Computed values

compound & symmetry & system & method & remark & result \\
\hline
InGaZnO$_{4}$ (amorphous, quench rate = 3 K/ps) & - & O atom (bonded to 1 In, 1 Ga and 1 Zn; 2.74 Å from the defect) at an O vacancy with one H 2.2 Å away (charge -1; as H on metal; the missing O was bonded to 2 Ga and 1 Zn; the metals nearest to the vacant site are Ga at 1.6 Å, Ga at 1.6 Å, Zn at 2.1 Å, Ga at 3.2 Å and Zn at 3.4 Å) & LAK on r²SCAN geometries & such values missed their lab check; a learned potential made the glass; metals trap two of the electrons, and in HSE06 such forms are almost never as stable as charge +1 & quadrupole coupling C_Q of ¹⁷O -4.45 MHz \\
the second transition state in the aqueous cleavage of the Hf-O bond of Hf(OH)3-OZr(OH)3 (a cluster model of doped or mixed HfO2) by H3PO4 & - & 3 further explicit waters, etchant at 1 mol/L, a path on which the metal first binds the new group; at this point: H transfer & B3LYP-D4/C-PCM & a structure keeps a stray imaginary mode & magnitude of the imaginary frequency 719 cm-1 \\
bare Ir(111) & - & ordered monolayer of the carboxylic acid C12H24O3 (R-COOH → RCOO* + ½ H2, R = 11-hydroxyundecyl), 4.49 molecules per nm², 2 per cell & rev-vdW-DF2 & this kind of calculation missed its lab check; such changes were mostly too negative & change in work function on coating -2.32 eV \\
low-cristobalite SiO$_{2}$(101) with 4.9 single silanol groups per square nanometre & - & reaction O-Mg(EtCp)* + O3 → O-Mg(EtCpO3)* (oxidant's insertion; following O-H* + Mg(EtCp)2 → O-Mg(EtCp)* + EtCpH; the grafted Mg is bonded to one O and one OH of the surface), cell cross-section 1.63 nm² parallel to the surface & transition-state theory on r²SCAN+rVV10 & not checked against measurements; one determinant describes ozone poorly & log10 of the rate of crossing the barrier in s⁻¹ (from the gas at 1 Torr, per free site, 100 °C) 2.6; log10 of the rate of crossing the barrier in s⁻¹ (from the gas at 1 Torr, per free site, 200 °C) 2.3; log10 of the rate of crossing the barrier in s⁻¹ (from the gas at 1 Torr, per free site, 300 °C) 2.1; log10 of the rate of crossing the barrier in s⁻¹ (from the gas at 1 Torr, per free site, 400 °C) 2.0; log10 of the rate constant of crossing the barrier in s⁻¹ (from the adsorbed state, 100 °C) 6.2; log10 of the rate constant of crossing the barrier in s⁻¹ (from the adsorbed state, 200 °C) 7.3 \\
a-GaZnO (Ga:Zn = 1:1) & - & O atom (bonded to 2 Ga and 2 Zn; to 2 Ga and 1 Zn without the defect; 3.46 Å from the defect) at an O vacancy holding one H (charge -1; as H on metal; the missing O was bonded to 2 Ga and 1 Zn; nearest metals Zn at 1.7 Å, Ga at 1.7 Å, Ga at 2.1 Å, Zn at 3.4 Å and Ga at 3.5 Å) & r²SCAN & such values missed their lab check; a learned potential made the glass; metals trap two of the electrons; the sign means little, as η is near 1 & quadrupole coupling C_Q of ¹⁷O -2.59 MHz; field-gradient asymmetry η 0.91 \\
Ru (ruthenium metal) & #194 & substitutional Cu-S pair (both on Ru sites), 96-atom host supercell & RPBE on rescaled r²SCAN geometries & not checked against measurements; only an order of magnitude, with no vibrational entropy & log10 of the equilibrium pairing constant (the pairs' concentration over the product of the lone atoms', all per host atom, in dilute solution at 100 °C) 5.3; log10 of the equilibrium pairing constant (the pairs' concentration over the product of the lone atoms', all per host atom, in dilute solution at 400 °C) 3.2 \\
initially clean buckled-dimer Si(100)-p(2×2) with 16.9 F atoms added per nm² & - & one impact of a neutral 25 eV Ar atom, normal incidence, aimed 0.1 Å from the highest Si atom, on a line passing 1.43 Å from an F 0.7 Å above the top and 1.53 Å from an F 0.7 Å above the top, slab at 0 K & r²SCAN molecular dynamics & not checked against measurements; one trajectory, not a mean & number of the slab's bonds left broken (between the atoms that remain, after relaxing) 1; number of new bonds in the slab (between the atoms that remain, after relaxing) 2 \\
gaseous TaEtCl & - & name: chloro(ethyl)tantalum & binary-encounter-Bethe (BEB) theory on G0W0 levels//ωB97X-D3(BJ) & not checked against measurements; a ground state's spin is unsure & total electron-impact ionization cross section at 50 eV 15.6 Å²; total electron-impact ionization cross section at 70 eV 15.9 Å²; total electron-impact ionization cross section at 100 eV 15.0 Å²; total electron-impact ionization cross section at 200 eV 11.5 Å²; total electron-impact ionization cross section at 500 eV 6.56 Å²; total electron-impact ionization cross section at 1000 eV 3.93 Å² \\
hydroxylated monoclinic HfO2(-111), with 2.3 terminal OH and 2.3 bridging OH per nm² & - & band of the Zr-O stretch of OH bonded to Hf and Zr (mixed with the bend of OH bonded to Hf and Zr; one mode per cell) at the reacting site after the step O-H* + ZrCl4 → O-ZrCl3* + HCl, 1.3 nm² cell & rev-vdW-DF2 & not checked against measurements; the product may have lower forms; less sure, as it couples to atoms that were held & infrared intensity (per cell, field normal to the surface) 0.1 km/mol \\
H-passivated Ge(111) surface with one H bonded to each top-layer Ge & - & band of the antisymmetric C-H stretch of CH3 bonded to N (the higher in wavenumber of 2 such; 3 modes per cell) at the reacting site after the step Ge-H* + Hf(NMe2)4 → Ge-Hf(NMe2)3* + HNMe2, cell covering 1.2 square nanometres & GGA-PBEsol & not checked against measurements; the product may have lower forms & infrared intensity (per cell, field normal to the surface) 0.7 km/mol \\
Rh (metallic rhodium) & #225 & decohesion at a (111) layer of calcium atoms substituting for rhodium, Γ_Ca = 4.0 nm⁻² (1 per 4 primitive 2D cells), cell charge q = 0, cleaved between atomic planes spaced by 2.19 Å & r²SCAN & r2SCAN probably overstates the clean faces' magnetism & traction (at a rigid opening of 2.2 Å) 4.92 GPa \\
bare Cu(111) & - & one impact of a neutral 50 eV Ar atom, incident along the normal, on a line that passes 1.39 Å from Cu at the top and 1.43 Å from Cu at the top, slab at 0 K, depths below the host's highest atom, negative above it & r²SCAN molecular dynamics & one trajectory, not a mean & distance from the projectile to its nearest atom (at 29.2 fs) 1.64 Å; distance from the projectile to its nearest atom (at 38.8 fs) 1.45 Å; distance from the projectile to its nearest atom (at 70.4 fs) 2.55 Å; distance from the projectile to its nearest atom (at 108.5 fs) 3.07 Å; distance from the projectile to its nearest atom (at 126.2 fs) 3.49 Å; distance from the projectile to its nearest atom (at 160.7 fs) 4.34 Å \\